Calculated properties

formula & space group & system & method & result \\
\hline
orthorhombic Al3BSb2As2 & #25 & - & MACE-MPA-0 (machine-learned potential) & ΘD (elastic) 289.6 K \\
MgCdZnO3 & P3m1 & +3% uniaxial strain along [0001] & PET-OMAD-S (machine-learned potential) & volume per atom 13.3 Å³ per atom \\